First-principles data

Calculations on the product complex of the gas-phase reaction Ru(EtCp)(dmpd) + SiH(NH2)3 → RuH(EtCp) + Si(NH2)3(CH(C(CH2)(CH3))2) (singlet; second reactant: a molecular model of a hydride on nitride; surface modeled: silicon nitride; dmpd: 2,4-dimethylpentadienyl) with ωB97X-D3(BJ) yield a Ru–C distance (bond broken in the reaction) of 2.15 Å, a MBO of the Ru–C bond that breaks in the reaction of 2.60, a Si–H distance (bond broken in the reaction) of 4.67 Å, a MBO of the Si–H bond that breaks in the reaction of 0.00, a Ru–H separation for the bond created by the reaction of 1.57 Å and a Mayer bond order of the Ru–H bond formed in the reaction of 0.79.
With HISS, we obtain for Ga on Ge's site in rutile GeO2 (P42/mnm) (net spin 1 μB at charge 0 and 0 μB at charge -1) (remark: such values missed their lab check) a classical (Franck-Condon) emission energy for radiative electron capture at charge 0 of 2.61 eV and a vertical excitation energy from the VBM to the defect level, initial charge state 0 of 2.43 eV.
Calculations on cation-codoped polar orthorhombic Hf0.5Zr0.5O2 containing Sc (9.38% of cation sites) and V (9.38% of cation sites) (zero pressure, single Hf13Zr13Sc3V3O64 SQS realization, uniform (no nucleation or domain walls) switching through the tetragonal phase) with r²SCAN (remark: not checked against measurements) yield a polarisation switching barrier of 38.9 meV per formula unit, an energy difference between the reversed and initial states at fixed dopant positions of -3.2 meV per formula unit and a spontaneous polarization P_s (half the switched charge along c) of 41.6 μC/cm2.
Calculations on the ligand transfer O* + PCl3 → O-PCl2* + Cl*, which hands Cl to a top Mg atom (originally bonded to 5 O) on bare MgO(100) (1.41 nm² cell) with r2SCAN+rVV10 yield a length of the newly formed Cl-Mg bond in the product of 2.37 Å and a length of the newly formed P-O bond in the product of 1.61 Å.
Calculations on an O atom (neighbours Ga at 2.01 Å (which has 5 O), In at 2.16 Å (5 O), In at 2.24 Å (4 O), In at 2.34 Å (6 O); 2.62 Å from the defect) at an O vacancy (charge +2; the missing O was bonded to 2 In and 1 Ga; nearest metals In at 2.3 Å, In at 2.4 Å, Ga at 3.3 Å, In at 3.4 Å and In at 3.6 Å) in amorphous In-Ga oxide (In:Ga = 1:1) with LAK on r2SCAN geometries (remark: such values missed their lab check; a learned potential made the glass; the sign means little, as η is near 1) yield an oxygen-17 quadrupolar coupling C_Q of -2.98 MHz and an asymmetry parameter η of the electric field gradient tensor of 0.77.
With HSE06-D3(BJ)//r2SCAN+rVV10, we obtain for the reaction Al* + NMe3(g) → Al(NMe3)* at a top Al atom (originally bonded to 5 F) on α-AlF3(01-12) at its fivefold site (1.92 nm² cell) (remark: not checked against measurements) a reaction energy for uptake of the ligand of -1.71 eV.
Calculations on intact adsorbed HfCl4 on (111)-oriented bixbyite In2O3 with a bare surface (coverage = 0.56/nm2) with r2SCAN on r2SCAN+rVV10 geometries (remark: partly dissociated, with a bond stretched by over 18%; at best metastable, as a reacted form is lower) yield a ΔE_vac relative to the adsorbate-free surface of 0.66 eV.
With RPBE, we obtain for Nb_1 on Ag(111) (remark: the same calculation in r2SCAN+rVV10 missed its lab check on barriers) a minimum activation energy for surface diffusion by hopping of 0.014 eV.
With RPBE//rev-vdW-DF2, we obtain for the reaction OH* → H* + O* on Al-terminated Ni2Al3(10-11) an activation energy from the adsorbed reactant of 1.00 eV.
With transition-state theory with Eckart tunneling on ωB97M-V//ωB97X-D3(BJ), we obtain for the gas-phase silylation reaction BBr3 + Si2Cl6 → BBr2SiCl3 + SiBrCl3 (remark: not checked against measurements) a decadic logarithm of the fraction of reactive collisions in the infinite-pressure limit at 100 °C of -39.4, a decadic logarithm of the fraction of reactive collisions in the infinite-pressure limit at 200 °C of -32.4, a decadic logarithm of the fraction of reactive collisions in the infinite-pressure limit at 300 °C of -27.9 and a decadic logarithm of the fraction of reactive collisions in the infinite-pressure limit at 400 °C of -24.6.
With ωB97X-D3(BJ), we obtain for the transition state of the gas-phase silylation Co(Me-amd)2 + SiH4 → Co(Me-amd)(SiH3) + HMe-amd (quartet path; HMe-amd: N,N'-dimethylacetamidine, Me-amd: N,N'-dimethylacetamidinate) a H···N separation in the nascent bond of 1.43 Å and a Mayer bond order of the forming H-N bond of 0.24.
Calculations on an isolated 0.66 nm thick (0001) slab of hexagonal TaSi2 (P6222, No. 180) (3-layer slab at 300 K, current in the [10-10] direction) with r²SCAN (remark: not checked against measurements) yield a ballistic conductance normalised to width of 6.37 G₀/nm, a Sharvin conductance per unit cross section G_Sh/A of 0.752 ×10¹⁵ S/m², a ratio of ballistic conductance per cross-sectional area to that of the bulk of 2.12 and an electrical conductivity normalized to the bulk value for the same constant relaxation time of 1.80.
Calculations on the second transition state in the aqueous cleavage of the Si-C bond of Si(OH)F2-CH3 (a cluster model of a low-k organosilicate) by F⁻ with NH4⁺ (3 further explicit waters, etchant at 1 mol/L, its parts already together, associative path; at this point: Si-O forms and 2 H transfers) with B3LYP-D4/C-PCM yield a Si–C distance to the leaving group of 1.918 Å, an absolute value of the imaginary frequency of 254 cm⁻¹, an interatomic distance r(Si-O) for the developing bond of 1.822 Å and an angle between the forming bond and the leaving-group bond of 94 deg.
Calculations on the band of the O-H stretch of weakly hydrogen-bonded OH bonded to Si (the lower in wavenumber of 2 such; one mode per cell) at the reacting site before the step O-HfI3* + NH3 → O-HfI2(NH2)* + HI (earlier: HfI4 binds at O-H and loses I as HI) on (101) surface of α-cristobalite SiO2 with 4.9 Q³ silanols/nm² (cell covering 1.6 square nanometres) with GGA-PBEsol (remark: not checked against measurements; rough, from few k-points) yield a sum of the two in-plane components of the infrared intensity per cell of 810 km/mol.
With HSE06 on r2SCAN geometries, we obtain for an O atom (bonded to 2 Ga and 1 Zn; 2.71 Å from the defect) at an O vacancy (charge 0; the missing O was bonded to 3 Ga; nearest metals Ga at 1.3 Å, Ga at 1.8 Å, Ga at 2.9 Å, Zn at 3.4 Å and Ga at 3.5 Å) in gallium zinc oxide (amorphous, 2 Ga per 1 Zn) (remark: such values missed their lab check; a learned potential made the glass; includes a lasting rearrangement of the glass; the sign means little, as η is near 1) an oxygen-17 quadrupolar coupling C_Q of 4.20 MHz.
Calculations on the gas-phase protolysis Hf(N(CH3)2)3Cp + HCOOH → Hf(N(CH3)2)2(HCOO)Cp + HN(CH3)2 with ωB97X-D3(BJ) yield an entropy of reaction at 298 K and 1 bar of -13.8 J/(mol K) and a zero-point vibrational energy contribution to the heat of reaction of 5.9 kJ mol⁻¹.
Calculations on Al at the B position adjacent to antisite B on the N sublattice (Al_B–B_N) in h-BN (at the measured lattice, charge -2, atom: N with 2 B at 1.41 Å and 1 Al at 1.77 Å, 1.8 Å from the defect) with PBEsol ΔSCF on r2SCAN geometries (remark: such values missed their lab check) yield a N 1s core-level shift relative to the perfect crystal of -2.72 eV.
Calculations on the [Ce(C6H15NO3)(H2O)5]³⁺ complex in water (capped square antiprismatic, doublet, ligand bound by 3 alcohol OH and 1 amine N, protonated at coordinated alcohol O ×3; ligand, in any protonation state: triethanolamine) with ωB97M-V/SMD//B3LYP-D4 with no outer waters yield an IAO charge on Ce of 1.45 e, an intrinsic atomic orbital charge on the triethanolamine ligand of 0.73 e, an average IAO charge per water ligand of 0.16 e, a most positive H atomic charge (IAO) of 0.428 e and an unpaired spin population on the Ce atom of 1.01.
With r2SCAN on r2SCAN+rVV10 geometries, we obtain for a C atom (in C6H16NSi; bonded to 3 H and C; one of 4 alike) of reacted SiH3(NiPr2) (split into C6H16NSi (on Cu) and H (on Cu)) on bare Cu(100) (coverage 0.99 per nm²) (remark: other products may be lower) a ground-state partial charge on C from Bader analysis of 0.01 e and a spread of initial-state C 1s binding-energy shifts over like sites (maximum minus minimum) of 0.12 eV.
Calculations on an ordered monolayer of the thiol C11H25NS (R-SH → RS* + ½ H2, R = 11-aminoundecyl) on unfunctionalized NiAl(110) with r2SCAN+rVV10 on rev-vdW-DF2 geometries (remark: not checked against measurements; a small difference, which magnifies errors) yield a differential reaction energy per molecule from 3.46 to 4.33 molecules/nm² (negative = favorable) of -2.2 eV.
With r2SCAN+rVV10, we obtain for the reaction AlMe3 → AlMe2* + Me* (dissociative adsorption) on bare Cu2O(111) (calculated in a cell of 1.24 square nanometers) (remark: the reference surface relaxed to a lower form; the saddle covers only part of the step; so low a frequency is only rough) a lower bound on the magnitude of the unstable-mode frequency at the transition state of 121 cm⁻¹.
Calculations on a gain peak (mostly the C-O stretch of O bonded to C and W) in the infrared difference spectrum (after less before, reacting groups only, field normal to the surface, 20 cm-1 line width) of the step Mo(CO)6 → Mo(CO)5* + CO* on pristine W(110) (cell covering 1.1 square nanometres) with r2SCAN+rVV10 (remark: such values missed their lab check in r2SCAN+rVV10; the product may have lower forms) yield a harmonic frequency of 1208 cm⁻¹.
Calculations on interstitial O at the Σ5 (310)[001] symmetric tilt grain boundary in bcc Mo (one oxygen atom for every 0.31 nm² of grain boundary, elongated normal to it at 0 K with transverse dimensions constrained, 52-site bicrystal of least width 5.2 Å, boundaries separated by 13 Å, strain based on the clean bicrystal's length, positive values tensile) with r²SCAN (remark: a rearranged structure's, as it has already given way in part) yield a normal stress σ_n (ε = 12%) of 23.5 GPa, a normal stress σ_n (ε = 13.5%) of 25.1 GPa, a normal stress σ_n (ε = 14.25%) of 25.6 GPa and a normal stress σ_n (ε = 15%) of 20.5 GPa.
Calculations on B on Ga's site next to interstitial N in wurtzite GaN (P63mc) (charge +1, Cs symmetry, local vibrational mode: the 3rd highest of 8) with r²SCAN yield a harmonic vibrational frequency of 789 cm⁻¹ and a harmonic LVM frequency for ¹⁰B instead of ¹¹B at the defect B site of 810 cm⁻¹.
With r2SCAN ΔSCF on r2SCAN+rVV10 geometries, we obtain for an N atom (in C4H12HfN2; bonded to 2 C and Hf) of the adsorbed product of the step Hf(NMe2)3* → Hf(NMe2)2* + NMe2* (earlier: Hf(NMe2)4 dissociates at its bond to NMe2) on TiO2(101) (anatase, clean surface) (coverage = 0.86/nm2) (remark: not checked against measurements; the product may have lower forms) a N 1s XPS peak shift in binding energy, with N bonded to 2 C and one Hf in vapor-phase Hf(NMe2)4 set to zero of 0.00 eV, an initial-state contribution to the N 1s core-level shift relative to N bonded to 2 C and Hf in gas-phase Hf(NMe2)4 of 1.10 eV and a final-state (FS) term of the N 1s CLS vs. N coordinated by 2 C and Hf in a free TDMAH molecule of -1.10 eV.
With r2SCAN with semicore states, we obtain for an O atom (bonded to 4 Zn at 1.86 to 2.16 Å) in amorphous Ga-Zn oxide (Ga:Zn = 1:5) (defect-free, quenched sample 5) (remark: such values missed their lab check; a learned potential made the glass) an oxygen-17 quadrupolar coupling C_Q of 3.20 MHz.
With HSE06 (relaxed in HSE06), we obtain for interstitial O in non-crystalline Ga-Zn oxide of metal ratio Ga:Zn = 5:1 (where the defect of charge 0 is a peroxide species, each O coordinated to Ga and Zn, the first at 1.98 and 2.02 Å, the second at 1.89 and 2.06 Å, respectively) (remark: a learned potential made the glass; not checked against measurements, and a related check on crystals missed; the RPA puts such levels lower in energy; one site in one model; includes a lasting rearrangement of the glass) a (2-/0) thermodynamic transition level below the conduction band edge of 1.59 eV.
Calculations on an In atom (bonded to 6 O; 3.50 Å from the defect) at interstitial H (charge +1; as a hydroxyl; nearest metals In at 2.5 Å, Ga at 2.6 Å, Zn at 2.6 Å, In at 2.6 Å and In at 2.7 Å) in non-crystalline In–Ga–Zn oxide with [In]:[Ga]:[Zn] = 3:1:1 with r²SCAN (remark: not checked against measurements; a learned potential made the glass; without the cell's charged background, about 0.2 eV higher per unit of positive charge; with the core hole its sign may differ) yield a ΔE_B(In 1s, initial state) with respect to the pristine-film In average of -0.02 eV and a change in the atom's initial-state In 1s binding energy on introducing the defect of 0.17 eV.
Calculations on an O vacancy in the interfacial region of orthorhombic HfO2(100) on amorphous Al2O3 (2.8 Å into the orthorhombic HfO2 from interface 2, at a site bonded to 4 Hf, Fermi level at the VBM of orthorhombic HfO2, against O2 molecules) with HSE06 (remark: one site in one model; not checked against measurements) yield an E^f (q = +1) of 2.46 eV, an E^f (q = 0) of 6.17 eV, an E^f (q = -1) of 11.51 eV and an E^f (q = -2) of 17.10 eV.
With harmonic transition-state theory on rev-vdW-DF2, we obtain for Br loss from MoBr4* to give MoBr3* and Br* on the Si-terminated (112) facet of tetragonal-phase MoSi2 already carrying 8.1 Cl adatoms per nm² (1.24 nm² of surface per periodic cell) (remark: this method missed its lab check on clean surfaces' barriers; the layer has a lower arrangement that the search missed; the saddle has no imaginary mode on a rigid slab; the surface itself rearranges; the layer rearranges into a higher form than its reference, and a lower one may exist; may include a further rebuilding of the surface; may be too fast, as any rise to the separated fragments isn't counted) a log10 of the reactive sticking coefficient at 300 °C, neglecting site blocking by the layer of -14.5.
Calculations on an O atom (bonded to 1 In and 2 Ga at 1.83 to 2.13 Å) in non-crystalline In–Ga–Zn oxide with [In]:[Ga]:[Zn] = 3:2:1 (pristine, quenched model 3) with LAK on r2SCAN geometries (remark: such values missed their lab check; a learned potential made the glass) yield an oxygen-17 quadrupolar coupling C_Q of 5.74 MHz.
Calculations on cubic In2O3 (space group Ia-3) in which Mn replaces 3.12% of the In atoms (9.5×10²⁰ cm⁻³) (ordered neutral dopants, site CN = 6 (O neighbors), undoped-host lattice (r2SCAN), site sym. 2, w/o SOC) with TASK on r2SCAN geometries (remark: not checked against measurements; another form is close in energy, and other methods may prefer it) yield a dopant scattering strength for electrons 1.21 eV from the band edge at scattering vector 0.62 Å⁻¹, as rms matrix element times cell volume of 51 eV Å³.